{"formula": "triclinic CaCu11Si", "sg": "P-1", "case": "neutral vacancy on the Cu sublattice (VCu) (next to 1 Ca, 12 Cu and 1 Si), supercell size: 26 atoms, reference: pure elements", "xc": "optPBE-vdW", "remark": "doubtful: it includes the strain energy of another functional's geometry", "ΔEf [eV]": 0.66}
{"formula": "monoclinic Sc6As4SeS", "sg": "C2", "xc": "TM", "density of states N(E) averaged over approximately EF ± 0.4 eV [states/eV per atom]": 0.329}
{"formula": "tetragonal HfZrInAl", "sg": "P4mm", "case": "neutral Zr-on-Hf antisite defect (ZrHf), 32-site supercell", "xc": "r²SCAN", "density of states N(E) averaged over approximately EF ± 0.4 eV [states/eV per atom]": 0.621}
{"formula": "trigonal Rb2KTa3O9", "sg": "P3m1", "xc": "AM05", "me* [m0]": 0.44}
{"formula": "monoclinic Hf2Ta2Se7Te", "sg": "Pm", "case": "neutral vacancy on the Se sublattice (VSe) (site 3 of 7), 24-site supercell", "xc": "r2SCAN+D3(BJ)", "density of states N(E) averaged over approximately EF ± 0.4 eV [states/eV per atom]": 0.284}
{"formula": "hexagonal HfZr2(10-10) surface", "sg": "P6/mmm", "case": "t_film = 4.3 Å", "xc": "rMS-RPBEl", "remark": "doubtful: it includes the strain energy of another functional's geometry", "surface energy σ [J/m2]": 1.95}
{"formula": "AsOF", "sg": "P21/c", "case": "P substituting for O, 12.5% P", "xc": "mBJ", "total magnetization of the cell [μB]": 1, "max. atomic spin moment ms [μB]": 0.419}
{"formula": "tetragonal Cu3In", "sg": "I4/mmm", "case": "Au substitutional on Cu (AuCu) (site 2 of 2), 1 in every 24 substituted", "xc": "r²SCAN", "substitution energy [eV]": -0.18}
{"formula": "triclinic Au2FeCoF12", "sg": "P-1", "xc": "rev-vdW-DF2", "ΔEf [eV atom⁻¹]": -1.49}
{"formula": "monoclinic Hg2Zn4SeTe5", "sg": "Cm", "case": "Al substitutional on Hg (AlHg) (next to 2 Se and 2 Te), 1 in every 6 substituted", "xc": "SevenNet-l3i5 (machine-learned potential)", "substitution energy [eV]": -0.86}
{"formula": "tetragonal UCuAs2(100) surface", "sg": "P4/nmm", "case": "t_film = 3.9 Å", "xc": "LDA", "remark": "doubtful: it includes the strain energy of another functional's geometry", "surface energy σ [J/m2]": 1.36}
{"formula": "orthorhombic LaAlO3", "sg": "Imma", "xc": "HSE06", "calculated bandgap [eV]": 5.22, "experiment": "LaAlO3 (perovskite, R-3c): band gap 5.6 eV"}
{"formula": "monoclinic ScPt5Pd2", "sg": "C2/m", "case": "Ni substitutional on Pt (NiPt) (next to 8 Pt and 4 Sc), 1 in every 20 substituted", "xc": "r²SCAN", "density of states N(E) averaged over approximately EF ± 0.4 eV [states/eV per atom]": 0.828, "spin polarization ratio near the Fermi energy [%]": -7.38, "total magnetization of the cell [μB]": 2.84, "max. atomic spin moment ms [μB]": 0.974}
{"formula": "WMo2Ru3", "sg": "P-6m2", "case": "(11-20) surface, 6.9 Å film", "xc": "HSE06", "calculated bandgap [eV]": 0.00}
{"formula": "SrLaZn2Si2", "sg": "P-3m1", "case": "(11-20) surface, 10.5 Å film", "xc": "PBEsol", "surface energy σ [J/m2]": 1.29}
{"formula": "Ni5GeSi", "sg": "P4/mmm", "case": "neutral Ni vacancy (11-fold site), 28-atom cell", "xc": "PBEsol", "density of states N(E) averaged over approximately EF ± 0.4 eV [states/eV per atom]": 0.462}
{"formula": "Co2AlSi2", "sg": "P-3m1", "case": "As substituting for Si, 1 in 18", "xc": "PET-MAD-S 1.6 (machine-learned potential)", "substitution energy [eV]": 1.03}
{"formula": "monoclinic KO3I(010) surface", "sg": "P21/m", "case": "t_film = 9.6 Å", "xc": "SCAN", "calculated bandgap [eV]": 3.72, "experiment": "bulk KO3I (P1): optical gap 4.02 eV (single crystal, 298 K, optical absorption edge)"}
{"formula": "gamma-TiCu", "sg": "P4/nmm", "case": "Li substitutional on Cu (LiCu), 25% Li substitution", "xc": "r²SCAN", "density of states N(E) averaged over approximately EF ± 0.4 eV [states/eV per atom]": 0.593}
{"formula": "Bi2Te3-type In2Te3", "case": "Zr substitutional on In (ZrIn), 1 in every 14 substituted", "xc": "LDA", "remark": "doubtful: it includes the strain energy of another functional's geometry", "substitution energy [eV]": -1.32}
{"formula": "Hf3S3Se2Te", "sg": "R3", "case": "sheet, 1 layer", "xc": "rVV10", "conduction band minimum below the vacuum level [eV]": 4.95}
{"formula": "cubic Ti2MoCu", "sg": "Fm-3m", "case": "neutral vacancy on the Cu sublattice (VCu), 32-site supercell", "xc": "r²SCAN", "density of states N(E) averaged over approximately EF ± 0.4 eV [states/eV per atom]": 0.764}
{"formula": "tetragonal MgAgZn2Se4", "sg": "I-42m", "case": "Au substitutional on Zn (AuZn), 1 in every 8 substituted", "xc": "r2SCAN+SOC", "density of states N(E) averaged over approximately EF ± 0.4 eV [states/eV per atom]": 0.512}
{"formula": "Zr2CuZn6", "case": "(0001) film, about 11 Å thick (on the ordered crystal's own axes), with Hg for the outermost Zn", "xc": "r2SCAN-L", "work function φ [eV]": 4.41}